{"formula": "rhombohedral AsBGaP", "sg": "R3m, no. 160", "xc": "MACE-MPA-0 (machine-learned potential)", "ΔHf [eV per atom]": -0.08}
{"formula": "tetragonal BaO6PbZr2", "sg": "P4/mmm, no. 123", "xc": "DFT-LDA", "remark": "doubtful", "ΔHf [eV per atom]": -3.24}
{"formula": "rhombohedral As2Ni2SrTi", "sg": "R3m, no. 160", "xc": "vdW-DF-cx", "ΔHf [eV per atom]": -0.70}
{"formula": "orthorhombic BiHf2KO6", "sg": "Amm2, no. 38", "case": "relaxed from the Cm phase", "xc": "DFT (PBEsol)", "ΔHf [eV per atom]": -2.80}
{"formula": "tetragonal Ag2CaCl2H2", "sg": "P4/mmm, no. 123", "xc": "PBE+D3(BJ)", "ΔHf [eV per atom]": -0.37}
{"formula": "trigonal ordered WS0.5Se1.5", "sg": "P-3m1, no. 164", "xc": "DFT-LDA", "remark": "doubtful: it includes the strain energy of another functional's geometry", "ΔHf [eV per atom]": -0.69}
{"formula": "cubic GePtZr", "sg": "F-43m, no. 216", "xc": "DFT (PBE)", "ΔHf [eV per atom]": -0.98}
{"formula": "tetragonal MnRh", "sg": "P4/mmm, no. 123", "xc": "PET-OMat-S (machine-learned potential)", "remark": "not the ground state", "ΔHf [eV per atom]": -0.08}
{"formula": "monoclinic S4SnTa", "sg": "P2/m, no. 10", "xc": "SevenNet-0 (machine-learned potential)", "remark": "doubtful: it includes the strain energy of another functional's geometry", "ΔHf [eV per atom]": -0.69}
{"formula": "rhombohedral B6Sb", "sg": "R-3m, no. 166", "xc": "DFT (PBEsol)", "ΔHf [eV per atom]": 0.03}
{"formula": "hexagonal MgPbSe2", "sg": "P-6m2, no. 187", "xc": "PBE+D3(BJ)", "ΔHf [eV per atom]": -0.60}
{"formula": "TiSnS4", "sg": "Cmmm", "xc": "DFT (PBE)", "ΔHf [eV per atom]": -0.67}
{"formula": "monoclinic Au2GeS3", "sg": "Cc, no. 9", "xc": "DFT-LDA", "ΔHf [eV per atom]": -0.13}
{"formula": "tetragonal KLaO6Sn2", "sg": "I-42m, no. 121", "xc": "SevenNet-l3i5 (machine-learned potential)", "ΔHf [eV per atom]": -2.09}
{"formula": "monoclinic MoS8Sn3", "sg": "Pm, no. 6", "xc": "rev-vdW-DF2", "ΔHf [eV per atom]": -0.52}
{"formula": "hexagonal HfN2W", "sg": "P-6, no. 174", "xc": "DFT (PBE)", "ΔHf [eV per atom]": -1.02}
{"formula": "HfTaSe4", "sg": "P2/m", "xc": "DFT (r2SCAN)", "remark": "doubtful: it includes the strain energy of another functional's geometry", "ΔHf [eV per atom]": -1.19}
{"formula": "Ta2Nb4S15", "sg": "Cm", "xc": "DFT (PBEsol)", "ΔHf [eV per atom]": -0.74}
{"formula": "Hf5NbC2N4", "sg": "P-3m1", "xc": "DFT (PBE)", "ΔHf [eV per atom]": -1.57}
{"formula": "tetragonal Al2AsInN2", "sg": "I-4m2, no. 119", "xc": "PET-OMAD-S (machine-learned potential)", "ΔHf [eV per atom]": -0.43}
{"formula": "trigonal P4Si3", "sg": "P31c, no. 159", "xc": "PBEsol+D3", "remark": "doubtful: it includes the strain energy of another functional's geometry", "ΔHf [eV per atom]": 0.00}
{"formula": "trigonal PtS2Se2Ti", "sg": "P-3m1, no. 164", "xc": "DFT-LDA", "remark": "doubtful: it includes the strain energy of another functional's geometry", "ΔHf [eV per atom]": -0.87}
{"formula": "trigonal ordered TiSe0.5Te1.5", "sg": "P3m1, no. 156", "xc": "rev-vdW-DF2", "ΔHf [eV per atom]": -0.72}
{"formula": "Mo3SeTe7V", "case": "2D form", "xc": "PET-MAD-S 1.6 (machine-learned potential)", "remark": "doubtful: it includes the strain energy of another functional's geometry", "ΔHf [eV per atom]": -0.31}
{"formula": "In6P3As2Sb", "sg": "P3m1", "xc": "MACE-MPA-0+D3(BJ) (machine-learned potential)", "ΔHf [eV per atom]": -0.13}
{"formula": "trigonal MoS2TaTe2", "sg": "P3m1, no. 156", "xc": "MACE-MPA-0 (machine-learned potential)", "remark": "doubtful: it includes the strain energy of another functional's geometry", "ΔHf [eV per atom]": -0.57}
{"formula": "trigonal InO3Sc", "sg": "P3m1, no. 156", "xc": "LAK", "ΔHf [eV per atom]": -2.81}
{"formula": "tetragonal O6SnSr2Ti", "sg": "I4/m, no. 87", "xc": "DFT (PBEsol)", "ΔHf [eV per atom]": -2.78}
{"formula": "rhombohedral AgC2FeO6", "sg": "R-3, no. 148", "xc": "DFT (PBE)", "remark": "not the ground state", "ΔHf [eV per atom]": -1.14}
{"formula": "hexagonal CIn6S", "sg": "P-6m2, no. 187", "xc": "DFT (PBE)", "ΔHf [eV per atom]": 0.45}
{"formula": "orthorhombic Si4TaTi2V", "sg": "Pmm2, no. 25", "xc": "DFT (PBEsol)", "ΔHf [eV per atom]": -0.46}
{"formula": "orthorhombic CdS4Sc2", "sg": "Aem2, no. 39", "xc": "DFT (PBE)", "remark": "doubtful: it includes the strain energy of another functional's geometry", "ΔHf [eV per atom]": -1.36}